Within r²SCAN, RaAu2SiS4 [I222] is found to have a ρ_calc of 6.30 g/cm^3, an E_hull (compound itself excluded from the hull) of 5 meV atom⁻¹ and an E_coh per atom of 4.08 eV per atom. C6 Ca3 Mg2 P4 Y1 [P3m1] was studied in r²SCAN, where its computed Eg equals 0.00 eV. AlGe8Sb [Pmn21] was studied in r2SCAN+rVV10, where its ρ_calc equals 5.08 g/cm^3, its E_hull (compound itself excluded from the hull) equals 29 meV atom⁻¹ and its E_coh per atom equals 3.92 eV per atom. Within r²SCAN, Au1 In1 Nb6 [Pm-3] is found to have a ΔHf of -0.08 eV per atom. Within r2SCAN+rVV10, the (211) hafnium trifluoride surface [Pm-3m] is found to have a γ_surf of 0.53 J/m^2. Mo3O7F2 [Ama2] was studied in r²SCAN, where its magnetization M equals 0.00 μ_B/atom. Within r²SCAN, Na5(CN2)2(N3) [I4/mmm] is found to have a computed Eg of 3.29 eV. Within HSE, O8 Sb2 W1 [Pc] is found to have a computed Eg of 2.88 eV. the (110) Na4 O1 Pt2 surface [I4/mmm] was studied in r²SCAN, where its E_vac − EF equals 2.07 eV. the (11-1) ordered BiBr2.5Cl0.5 surface [Pm] was studied in r2SCAN+rVV10, where its γ_surf equals 0.23 J/m^2. orthorhombic copper(II) tantalate [Pmmm] (temperature: 300) was studied in r2SCAN+U, where its four-phonon scattering fraction for heat-carrying modes at 300 K from the Boltzmann transport equation with r2SCAN+U equals 8.0 % and its thermal-conductivity-weighted median phonon mean free path Λ50 at 300 K (Boltzmann transport, r2SCAN with Hubbard U) equals 26.5 nm. Within r2SCAN, for the best-conducting or the mean polarisation, Al2 Mg15 N2 [P3m1] (wavelength: 800, thickness: 10) (remark: above a zero of ε1 at 0.71 eV that is too damped to count) is found to have an energy ħω_pl of the lowest plasma resonance (highest-conductivity or mean polarisation) of 10.16 eV. Within r²SCAN, CaDy2Ta2WN6 [Pnma] is found to have a ΔHf of -1.43 eV per atom. B2 Hf1 O5 [P21/c] was studied in r²SCAN, where its fully quasi-harmonic mean linear thermal expansivity at T = 300 K computed with r2SCAN equals 4.5 10⁻⁶/K, its r²SCAN fraction of the positive part of CTE(300 K) compensated by modes with γi < 0 equals 0.00 % and its r2SCAN lattice thermal conductivity to linear CTE ratio κL/α at 300 K equals 3.00 MW/m. Within r2SCAN+U+rVV10, Br1 F2 V1 [C2/m] is found to have a magnetization M of 0.00 μ_B/atom. Ta2O3N [Pn-3m] was studied in GGA-PBEsol, where its shear modulus equals 71 GPa and its Young's modulus equals 197 GPa. Ca1 Na8 O12 Pd1 Sc4 [P-1] was studied in the Bethe-Salpeter equation (on r2SCAN's bands), where its BSE-calculated electron–hole binding energy of the lowest-lying spin-singlet exciton equals 2.560 eV, its exciton singlet–triplet splitting equals 447.9 meV, its energy spacing from the lowest singlet exciton (S1) to the first nondark one equals 1556 meV and its first bright exciton energy above S1 equals 2469 meV. tungsten diselenide [P-6m2] (carriers: electrons) was studied in a model fitted to full electron-phonon transport (PBEsol, on bands fitted to HSE06's, with spin-orbit coupling), where its optimized power factor S²σ for electron doping (directional mean, model calibrated on full matrix elements) equals 110 μW/(cm K²). ordered Mg0.2Zn0.8Te [I-4] was studied in HSEsol, where its computed Eg equals 2.42 eV. The (10-10) surface of YTc2 [P63/mmc] was studied in r²SCAN, where its γ_surf equals 1.76 J/m^2. thallium arsenic selenide [P213] (temperature: 300) was studied in r2SCAN+rVV10, where its r2SCAN BTE lattice thermal conductivity along c at 300 K equals 0.31 W/(m K). Experiment gives Tl3AsSe3 (hexagonal, R3m) a thermal conductivity of 0.35 W/(m K) (single crystal, 300 K). Al1 As1 Mg2 N4 [I-4] was studied in r2SCAN+rVV10, where its shear modulus equals 87 GPa and its Young's modulus equals 222 GPa. the (01-1) Al6 O12 Te1 surface [P-1] was studied in r²SCAN, where its γ_surf equals 1.30 J/m^2. Li2 Na1 P2 Y1 [P-3m1] was studied in HSE06 with spin-orbit coupling where it matters, at 300 K, where its electron density-of-states effective mass (HSE06) equals 1.26 m_e. Within r2SCAN+U, Cu2 La2 O5 [C2/c] is found to have a bulk elastic modulus of 146 GPa. (C2H6)(CH4)(HCl)2(PBrF2) [P1] was studied in r2SCAN+rVV10, where its cell volume per atom equals 13.2 Å³ per atom. Ge3 Li2 Mg1 [Cmcm] (wavelength: 633, thickness: 10) was studied in r2SCAN, from the optical spectrum, where its free-carrier plasma energy equals 4.91 eV. Within Boltzmann equation in r2SCAN, Mg1 Ni3 O7 [P-1] is found to have a Wigner coherence term as a fraction of the total lattice thermal conductivity at 300 K (r2SCAN, Boltzmann transport) of 2.53 %, a κph anisotropy (most conductive over least conductive direction) at T = 300 K in r2SCAN of 13.2, a lowest directional κL at 300 K (r2SCAN) of 2.83 W/(m K), a mean relative phonon linewidth at 300 K (r2SCAN) of 0.8 % and an average lattice thermal conductivity at 300 K from the Boltzmann transport equation with r2SCAN of 24.74 W/(m K). Within r2SCAN, at 300 K with vibrations, Cu3 Dy3 Sb4 [I-43d] is found to have a vibrationally corrected r²SCAN volume at 300 K of 21.97 Å³ per atom. Within r²SCAN, the (0001) O1 Ti3 surface [R-3c] is found to have a γ_surf of 2.36 J/m^2. Within Boltzmann equation in PET-MAD, on a structure that the potential relaxed and DFT didn't, Ag4Bi2O5 [Pnna] (temperature: 300) is found to have an off-diagonal fraction κOD/κL at 300 K (phonon Boltzmann transport, MLFF) of 40.31 %, a τ_4ph⁻¹/τ_tot⁻¹ for heat-carrying phonons at T = 300 K (machine-learned potential, Boltzmann equation) of 15.2 %, a cutoff MFP giving half of the total lattice thermal conductivity at 300 K by the BTE with a machine-learned force field of 5.7 nm, a lattice thermal conductivity along the a axis at 300 K from the Boltzmann transport equation with a machine learning interatomic potential of 1.13 W/(m K), a κph,b (300 K, MLIP + BTE) of 0.67 W/(m K) and a lattice thermal conductivity along [001] at 300 K obtained by solving the BTE with MLIP force constants of 0.71 W/(m K). As2 Cd1 Mg1 Zn1 [I41/acd] was studied in r2SCAN+rVV10, where its ρ_calc equals 5.12 g/cm^3, its E_hull (compound itself excluded from the hull) equals 25 meV atom⁻¹ and its E_coh per atom equals 2.56 eV per atom.